First-principles data

[a mean-field microkinetic model on optB88-vdW//rev-vdW-DF2 (worse than guessing on published processes)] CpMo(CO)2NO/NH3 thermal ALD process for Mo on Mo(110), doses: 10 Pa for 2 s then 100 Pa for 10 s, with 5 s purges (remark: this model missed its lab check; the model has no sink for the precursor's carbon, so any that stays limits growth; no growth of Mo, with solid C favoured; that may be false, as this functional puts deposition too far uphill): net per-cycle Mo growth at 200 °C = 0.00 atoms/nm², net per-cycle Mo growth at 300 °C = 0.00 atoms/nm², net per-cycle Mo growth at 400 °C = 0.024 atoms/nm²
[transition-state theory on ωB97M(2)//PBE0-D3(BJ)] the gas-phase reaction SiMe3(OEt) + HF → SiMe3F + EtOH (remark: not checked against measurements; the barrier from the reactants' complex may be much higher): log10 of the rate per molecule in s⁻¹ at a co-reactant partial pressure of 100 Pa and 200 °C = -5.8, log10 of the rate per molecule in s⁻¹ at a co-reactant partial pressure of 100 Pa and 300 °C = -4.4, log10 of the rate per molecule in s⁻¹ at a co-reactant partial pressure of 100 Pa and 400 °C = -3.4
[B2GP-PLYP-D3(BJ)//ωB97X-D3(BJ)] the gas-phase dissociation HfCl2(OiPr) → HfCl(OiPr) + Cl (remark: not checked against measurements; the spin-orbit correction may lower a closed shell slightly too much): bond dissociation energy at 0 K = 5.10 eV
[r2SCAN ΔSCF on HSE06 geometries] HfO2/nitrided-SiO2 gate stack on Si(001), O atom (bonded to 1 Si at 1.62 Å and 2 Hf at 2.11 to 2.31 Å; 0.2 Å into the amorphous SiO2 from the SiO2/HfO2 interface nearest the channel's lower face) in a stack (remark: atoms' shifts narrowly missed their lab check; one small model of the interface; a final state kept from drawing electrons into an empty level): shift in oxygen 1s binding energy from the average for atoms inside the amorphous SiO2 layer atop the channel = -0.29 eV
[PBEsol on HSE06 geometries] alpha-aluminium oxide, Al-site Ga, charge -1, spin 1/2, about C3 symmetry, nucleus: O with 3 Al at 1.80 to 1.91 Å and 1 Ga at 2.00 Å, 2.0 Å from the atom with the most spin, mean of 3 alike (remark: this charge is never the stable one): isotropic hyperfine parameter a for ¹⁷O = -150 MHz, uniaxial hyperfine constant b of the oxygen-17 nucleus (A∥ = a + 2b) = -14.6 MHz, ¹⁷O NQCC = 1.81 MHz, Voronoi atomic spin population ρ = 0.102 electrons
[HSE] 3C-SiC (space group F-43m), Ti on C's site (remark: less sure for a partly filled d or f shell; a charge may not be stable; this method missed its lab check): triple donor level (+3/+2) above Ev = 0.09 eV, triple donor level (+3/+2) below Ec = 2.14 eV
[r²SCAN] H_i defect in amorphous In-Al-Zn oxide, cation ratio In:Al:Zn = 3:1:2, q = -1, H–In = 1.79 and 2.37 Å, nearest O at 2.54 Å from H (remark: a learned potential made the glass; this method's wavenumbers just missed their lab check): highest-frequency H vibrational mode (harmonic) = 1590 1/cm, H Bader charge = -0.44 e
[RPBE//r2SCAN+rVV10] Ge(100) slab with HF uptake of 6.3 molecules per square nanometre, built from the bare p(2×2) surface with buckled dimers, removal of one surface atom as GeF2(g), lateral cell area of 1.28 nm² (remark: not checked against measurements; a rebuilt layer, which a real surface needn't reach; an upper bound): lowest removal energy found among the sites, with any ligands supplied by the surface = 0.93 eV
[r2SCAN + Boltzmann transport] Al4Ca (space group #139) (remark: this method missed its lab check): electron mean free path in the a direction at 295 K, as the ρλ product over the electron-phonon resistivity = 8.54 nm, λc at 295 K, electron mean free path from (ρλ)_c/ρph,c = 8.12 nm, current-weighted average electronic mean free path in the a direction at 295 K = 9.52 nm, c-axis electron mean free path at 295 K (current-weighted average) = 8.44 nm
[r2SCAN molecular dynamics] clean monoclinic HfO2(-111) surface, one impact of a neutral 25 eV H atom, incident along the normal, aimed at a point 0.1 Å from the highest Hf atom, on a line that passes 1.69 Å from O at the top and 0.10 Å from Hf 0.9 Å below the top, slab at 0 K (remark: one trajectory, not a mean): d_max(H) below the top atom of the target (negative above it) = 0.07 Å, projectile–Hf distance of closest approach = 0.84 Å, projectile–O distance of closest approach = 1.58 Å, max. recoil KE of any O slab atom = 0.07 eV, max. recoil KE of any Hf slab atom = 0.55 eV
[harmonic transition-state theory on optB88-vdW//rev-vdW-DF2] reaction Ir(acac)* → Ir(CH3C(O)CC(CH3)O)* + H* on Ir(111), acac: acetylacetonate (remark: the same calculation in rev-vdW-DF2 missed its lab check on barriers): log10 of the forward rate constant in s⁻¹ at 200 °C = 4.5, log10 of the forward rate constant in s⁻¹ at 300 °C = 6.0, log10 of the forward rate constant in s⁻¹ at 400 °C = 7.2, log10(k_rev/s⁻¹) at 300 °C, per site at unit coverages = 4.3
[r²SCAN] GaN (wurtzite), Sc content 41.7% of cation sites, (0001) film, in-plane biaxial strain -2%, a single quasi-random Ga28Sc20N48 configuration (remark: not checked against measurements): c-axis longitudinal speed of sound under open-circuit conditions = 7.38 km/s
[transition-state theory on HSE06-D3(BJ)//r2SCAN+rVV10] a-SiO2 with an OH site density of 4.1 sites/nm², MoO2Cl2 adsorbed on a full inhibitor layer of bis(dimethylamino)dimethylsilane (bound by SiMe2(NMe2)2 + H* → SiC4H12N* + C2H7N; 2.1 per nm²), less one molecule per cell,, surface cell area 1.45 nm², p = 10 Pa (remark: not checked against measurements; a better pose may have been missed; one patch of a glass that a learned potential made; the reference layer relaxed to a lower form; the slab has a lower form; with estimated vibrations): log₁₀ of the equilibrium fractional surface coverage of the undissociated molecule at 400 °C, reactions excluded = -8.5
[HSE06 (relaxed in HSE06)] an O vacancy in amorphous In-Ga oxide (In:Ga = 3:1), mean over samples, Fermi level at the conduction band minimum, against ½O2 (remark: a learned potential made the glass; not checked against measurements): ΔEf(min) + ΔEm(long-range) for charge state +2 = 2.79 eV
[HSE] Si dangling bond back-bonded to three O atoms near the interface of SiO2 on Si0.75Ge0.25(110) strained to Si, z = 4.3 Å into amorphous SiO2, with z = 0 at interface 2 (remark: one site in one model): net magnetic moment (spin only) in charge state +1 = 0.00 μ_B, d(Si–O), shortest bond of the Si atom, q = +1 = 1.567 Å, IAO partial charge on Si (charge state +1) = 1.84 e
[ωB97M-V/SMD//B3LYP-D4] aqueous cleavage of the In-O bond of [In(OH)3-OSi(OH)3]⁻ (a cluster model of a silicate of In) by H2O2 (keeping its O-O bond), explicit solvation by 3 further H2O, 1 mol dm⁻³ etchant, mechanism in which the metal first coordinates the new ligand (remark: this method missed its lab check; the metal has fewer neighbors than in many solids, so may react far more easily than its film; the metal may hold too few waters; ωB97M-V's barriers on metals are below measured ones; forms with a further bridge, which can be much lower, were left out): ΔG‡ at 25 °C (maximum rise in G from the reactants or any prior minimum) = 38.5 kJ mol⁻¹, common logarithm of the transition-state theory (TST) rate per bond per second in 1 molar etchant at 25 °C = 6.0
[r²SCAN] Cu-site Mo in amorphous Cu50Zr50, averaged over sites (remark: this method missed its lab check; a learned potential made the glass; some hops end in hardly any well; some hops differ from the host atom's; only 1 site gave a value; sites were chosen for an easy hop of the host's atom): activation energy offset from copper self-diffusion by vacancy hopping (migration energy difference minus vacancy binding energy) = -0.55 eV
[optB88-vdW//rev-vdW-DF2] BH2OC(CH3)(CHC(CH3)(O)) adsorbed on the Co(0001) surface (remark: the same calculation in rev-vdW-DF2 missed its lab check on binding energies): ΔG of adsorption at 200 °C and a pressure of 10 Pa, harmonic adsorbate model = -0.09 eV, ΔG of adsorption at 300 °C and a pressure of 10 Pa, harmonic adsorbate model = 0.22 eV, ΔG of adsorption at 400 °C and a pressure of 10 Pa, harmonic adsorbate model = 0.52 eV
[r2SCAN+rVV10] 4-atom Co cluster on the Pt(111) surface, putative global minimum, unreacted with the surface (remark: this method missed its lab check; includes a change of the slab's own moment; the program warned about an electronic state): cluster binding energy per atom vs. separated adatoms on the surface (positive = bound) = 0.20 eV, detachment energy of one atom to an isolated adatom = 0.22 eV
[harmonic transition-state theory on r2SCAN+rVV10//rev-vdW-DF2] reaction Rh(acac)(cod)* → Rh(acac)* + cod* on Rh(111) precovered with 2.5 CH3 per nm², 1.57 nm² cell, acac: acetylacetonate, cod: 1,5-cyclooctadiene (remark: the same calculation in rev-vdW-DF2 missed its lab check on clean surfaces' barriers; the search may have missed a lower arrangement of the layer; DFT didn't follow the whole path; the slab's lower magnetic state isn't used; may be too fast, as any rise to the separated fragments isn't counted): common logarithm of the reaction probability per surface collision from the gas phase at 300 °C, layer blocking not included = 0.0
[HSE06 on r2SCAN geometries] GaN (gallium(III) nitride) (space group #186), Si substituting for Ga at an a-type threading edge dislocation (TED), Burgers vector 1/3⟨11-20⟩, line along [0001], glide plane (1-100), core structure: 5/7 ring, one defect per 10.4 Å of line (remark: not checked against measurements): ground-state charge of the core-segregated defect, Fermi level 51% of the gap above the valence band edge = 1 e, equilibrium charge state q in the bulk for EF = E_VBM + 51% of Eg = 1 e, (+1/0) transition level above the bulk valence band maximum for the defect at the dislocation core = 1.83 eV, (0/-1) transition level above the bulk valence band maximum for the defect at the dislocation core = 2.38 eV
[r2SCAN+rVV10] substrate-free ZrO2 film 7 cation layers thick, cut parallel to the (101) plane of the monoclinic P21/c crystal, no adsorbates (remark: not checked against measurements): effective coordination number (ECN) in cation layer 1 from the surface, top and bottom averaged = 4.8, effective coordination number (ECN) in cation layer 2 from the surface, top and bottom averaged = 5.9, effective coordination number (ECN) in cation layer 3 from the surface, top and bottom averaged = 6.7, effective coordination number (ECN) in cation layer 4 from the surface, top and bottom averaged = 6.5
[r2SCAN on rescaled PBEsol geometries] CoAl (cobalt aluminide) (space group #221), free-standing (110) nanofilm (thickness 3.99 nm), thickness 20 ML, temperature 300 K, current direction [001] (remark: not checked against measurements): width-normalised ballistic conductance for a chemical potential shift of -0.2 eV = 22.0 G₀/nm, width-normalised ballistic conductance for a chemical potential shift of -0.1 eV = 23.2 G₀/nm, width-normalised ballistic conductance for a chemical potential shift of +0.1 eV = 26.4 G₀/nm, width-normalised ballistic conductance for a chemical potential shift of +0.2 eV = 34.3 G₀/nm
[LAK on r2SCAN geometries] amorphous phase of In-Ga-Zn-O with 10:1:1 cation stoichiometry, H atom (neighbours In at 1.84 Å (which has 4 O), In at 1.90 Å (5 O); nearest O at 2.52 and 2.56 Å) at interstitial H (charge -1; as H on metal; nearest metals In at 1.8 Å, In at 1.9 Å, Ga at 3.1 Å, Ga at 3.3 Å and In at 3.3 Å) (remark: such values missed their lab check, which had only other elements; a learned potential made the glass; usually not the lowest form at this charge; includes a lasting rearrangement of the glass): ²H quadrupolar coupling constant (C_Q) = 0.078 MHz, η (EFG) = 0.09